DFT results

GeAs2Te4 [R3m] by rev-vdW-DF2 => density 6.25 g/cm³, energy above competing phases -3 meV/atom, states at Fermi level 0.00 per eV per atom; vs measured: GeAs2Te4 (trigonal, R-3m): density 6.26 g/cm³ (X-ray density)
Li3CuO2 [I-42d] by r²SCAN => density 3.67 g/cm³, energy above competing phases 203 meV/atom, cohesive energy 3.82 eV/atom
Mg17AlTe18 [P2/m] by r²SCAN => density 3.70 g/cm³, energy above competing phases 36 meV/atom, cohesive energy 3.04 eV/atom
Hf4Cd3PbN2 [P-3m1] by LDA => density 12.55 g/cm³, energy above competing phases 6 meV/atom, states at Fermi level 0.34 per eV per atom
RbCu3Se2 [P-3m1] by r²SCAN => density 4.42 g/cm³, energy above competing phases 32 meV/atom, cohesive energy 3.42 eV/atom
NiCu2In4Sn2 [P-3m1] by PBEsol => density 8.04 g/cm³, energy above competing phases 7 meV/atom, states at Fermi level 0.38 per eV per atom
LiSnAsTe [I212121] by r²SCAN+rVV10 => density 4.67 g/cm³, energy above competing phases 126 meV/atom, cohesive energy 3.08 eV/atom
KC3H [Imma] by r²SCAN => density 1.82 g/cm³, energy above competing phases 196 meV/atom, cohesive energy 5.14 eV/atom, states at Fermi level 0.07 per eV per atom
CsY4TaO9 [P21/m] by r²SCAN+rVV10 => density 6.16 g/cm³, cohesive energy 7.02 eV/atom
Bi2ThO4I2 [I4/mmm] by r²SCAN+rVV10 => density 8.41 g/cm³, energy above competing phases 26 meV/atom, cohesive energy 4.98 eV/atom
Mg2RuIrSi2 [P-4m2] by r²SCAN => density 6.66 g/cm³, energy above competing phases 38 meV/atom, cohesive energy 4.97 eV/atom, states at Fermi level 0.22 per eV per atom
Li2CoN [P6/mmm] by r²SCAN => density 3.33 g/cm³, energy above competing phases 18 meV/atom, cohesive energy 3.51 eV/atom
RbYS2 [R-3m] by r²SCAN => density 3.61 g/cm³, energy above competing phases -200 meV/atom, cohesive energy 4.85 eV/atom
K8AuO3 [R-3m] by r²SCAN+rVV10 => density 2.02 g/cm³, energy above competing phases 127 meV/atom, cohesive energy 2.48 eV/atom
Pt10As3Te17 [P-1], non-spin-polarized by r²SCAN => density 9.67 g/cm³, cohesive energy 3.87 eV/atom, states at Fermi level 0.23 per eV per atom
K18Ni10Sn11O40 [P1] by r²SCAN+U => density 5.06 g/cm³, energy above competing phases 27 meV/atom
WGa3 [Immm] by r²SCAN => density 10.83 g/cm³, cohesive energy 3.97 eV/atom, states at Fermi level 0.305 per eV per atom
Na3Ba2Th3F18 [Im-3m] by r²SCAN => density 5.81 g/cm³, energy above competing phases 10 meV/atom, cohesive energy 5.59 eV/atom
SiN [P63/mmc] by r²SCAN => density 2.91 g/cm³, energy above competing phases 303 meV/atom, cohesive energy 5.55 eV/atom; vs measured: SiN (phase not stated): density 3.17 g/cm³ (silicocyanogen, (Si2N2)x)
CuPF6 [R-3] by r²SCAN+rVV10 => density 3.89 g/cm³, energy above competing phases 78 meV/atom, cohesive energy 4.01 eV/atom
Cd2SnGeN4 [Pc] by r²SCAN+rVV10 => density 6.89 g/cm³, energy above competing phases 41 meV/atom, cohesive energy 3.70 eV/atom
Bi2Mn(TeO6)(SeO4)2 [P-31c] by r²SCAN+rVV10 => density 5.88 g/cm³, energy above competing phases 40 meV/atom, cohesive energy 3.97 eV/atom
ScGeTe3 [P2_1/m] by r²SCAN+rVV10 => density 5.60 g/cm³, energy above competing phases 72 meV/atom, cohesive energy 3.83 eV/atom, states at Fermi level 0.37 per eV per atom
wolframite-type ScNbO4 [P2/c] by r²SCAN+rVV10 => density 4.84 g/cm³, energy above competing phases -54 meV/atom, cohesive energy 7.12 eV/atom